Calculated properties

## tetragonal NbOBr3 in P-421m, no. 113, (110) surface
r2SCAN+rVV10 results
surface formation energy: 0.12 J m⁻²

## orthorhombic Sn8PaCr8As7O48 in Cmm2, no. 35
r2SCAN+U results
ΔE_f: -1.95 eV per atom

## cubic Al2Co in Fm-3m, no. 225
r²SCAN results
shear modulus G: 55 GPa
Young's modulus E: 145 GPa

## hexagonal Mo3TaCsSe6S2 in P-6m2, no. 187
r2SCAN+rVV10 results
incompressibility: 34 GPa